DFT results

1. gaseous LaBr2(NH2), name: amidodibromolanthanum: ωB97X-D3(BJ) centre-to-ligand La–Br distance 2.764 Å, La-N internuclear distance 2.254 Å, Br-La-Br bond angle 128 degrees, θ_Br-La-N 116 degrees
2. a-InGaZnO4 model prepared by cooling at 3 K/ps, Ga atom (bonded to 4 O; 3.72 Å from the defect) at an O vacancy (charge 0; the missing O was bonded to 1 Ga and 2 Zn; nearest metals Ga at 1.4 Å, Zn at 1.8 Å, Zn at 1.9 Å, Ga at 2.9 Å and Ga at 3.0 Å): LAK on r2SCAN geometries (remark: such values missed their lab check; a learned potential made the glass) ⁷¹Ga quadrupolar coupling constant C_Q -10.2 MHz
3. monoclinic hafnium oxide, As(O) center, 4e site, 3 Hf + 1 O neighbors, mean distance 2.19 Å: G0W0@r2SCAN + r2SCAN relaxation energies (remark: the host's gap may be too narrow; not converged with the cell's size; not checked against measurements) transition level (-/+) above E_v 3.70 eV
4. interstitial O2 in amorphous In-Ga-O (In:Ga = 3:1), site: beside a void, form at q = 0: triplet O2, metal bonds: none on the first O, In at 2.49 Å on the second O: HISS (remark: a learned potential made the glass; not checked against measurements, and a related check on crystals missed; one site in one model) transition level (2-/0) below E_c 0.56 eV, acceptor level (-/0) below E_c 0.78 eV, double acceptor level (2-/-) below E_c 0.33 eV
5. amorphous indium-zinc oxide (2:1 In:Zn), O atom (bonded to 2 In and 1 Zn; 2.61 Å from the defect) at interstitial H (charge +1; as a hydroxyl; nearest metals Zn at 2.7 Å, In at 2.7 Å, In at 2.9 Å, Zn at 3.0 Å and In at 3.2 Å): LAK on r2SCAN geometries (remark: such values missed their lab check; a learned potential made the glass) ¹⁷O C_Q 4.80 MHz
6. zinc-blende SiGe (F-43m), B on Si's site next to Sb on Si's site, an ordered alloy, in its lowest form at each charge: DFT (r2SCAN) (remark: not checked against measurements) relaxation volume of the defect with charge 0 -4.2 Å^3, minimum dE_f/dε over defect orientations for biaxial tensile strain in the (001) plane, charge state 0 25 meV/%, upper bound over defect orientations of the formation energy change per unit tensile biaxial strain in the (001) plane, defect charge 0 30 meV/%, dE_f/dε for uniaxial stress ∥ [110] (ε > 0 in tension, q = 0, min. over orientations) 8 meV/%, maximum ∂E_form/∂ε over orientations, uniaxial tension along [110] with lateral relaxation, charge state 0 16 meV/%
7. molecular O2 at an interstitial site in a-Ga2O3, at a void-edge site hosting molecular O2 (S = 1) at q = 0, neither O coordinated to a metal: DFT (r2SCAN) (remark: a learned potential made the glass; not checked against measurements, and a related check on crystals missed; one site in one model) transition level (2-/0) below E_c 0.81 eV, acceptor level (-/0) below E_c 0.86 eV, double acceptor level (2-/-) below E_c 0.76 eV
8. non-polar orthorhombic (Pbcn) HfO2 with Yb on 6.25% of the cation sites and compensating vacancies on 1.56% of the O sites, stress-free, one quasi-random Hf30Yb2O63 cell: DFT (r2SCAN) (remark: not checked against measurements) minimum pseudocubic lattice parameter 4.939 Å, intermediate edge length of the pseudocubic cell 5.229 Å, longest pseudocubic lattice parameter 5.709 Å
9. Co(Me-amd)2 adsorbed on Co(0001), Me-amd: N,N'-dimethylacetamidinate: detailed balance with unit sticking on r2SCAN+rVV10//rev-vdW-DF2 (remark: the same calculation in rev-vdW-DF2 missed its lab check on binding energies; its magnetic state may differ from rev-vdW-DF2's; may be bound too weakly, as this method favours another spin) log10 of the rate constant for desorption in s⁻¹ at 200 °C -12.3, log10 of the rate constant for desorption in s⁻¹ at 300 °C -5.8, log10 of the rate constant for desorption in s⁻¹ at 400 °C -1.3
10. B19 RhMo (Pmma), r2SCAN-relaxed structure, b < a < c: LAK + Boltzmann transport with a constant mean free path (remark: the same calculation in r2SCAN missed its lab check; the lattice has imaginary phonons at 295 K in one or more functionals) ordinary R_H at 295 K (H ∥ a, low-field limit, negative if electron-like) 1.75 ×10⁻¹⁰ m³/C, ordinary low-field Hall coefficient R_H for B ∥ b at 295 K (negative for electrons) 1.70 ×10⁻¹⁰ m³/C, low-field ordinary Hall coefficient R_H at 295 K for B ∥ c 0.581 ×10⁻¹⁰ m³/C, 295 K ordinary Hall coeff. (low field, avg. over directions, − for electrons, + for holes) 1.34 ×10⁻¹⁰ m³/C
11. bare TiC(100) surface, etch step ClF3(g) → ClF (on 1 Ti) + 2 F (each on 1 Ti) (ClF3 breaking its Cl-F bond), 1.21 nm^2 surface supercell: r2SCAN+rVV10 (remark: not checked against measurements) ΔE from the separated reactants to the product -5.34 eV
12. N_O defect in a-In-Ga-Zn-O with a cation ratio of In:Ga:Zn = 4:2:3, in place of an O atom that had three In nearest neighbors at 2.05, 2.10 and 2.11 Å: HISS (remark: a learned potential made the glass; not checked against measurements, and a related check on crystals missed; one site in one model) transition level (-/+) below E_c 1.00 eV, transition level (-/+) above E_v 2.32 eV